Calculated properties

compound	space group	system	functional	result
monoclinic AlGaInP$_{3}$	Cc	neutral antisite P on the Al sublattice ($\mathrm{P_{Al}}$), 36-site supercell	r²SCAN	average displacement of first-nearest-neighbor atoms away from the defect site 0.040 Å; largest atomic shift in the host crystal 0.223 Å
tetragonal Al$_{8}$Cr	I4/mmm	-	r²SCAN+SOC	net magnetic moment μ 0.35 μB/atom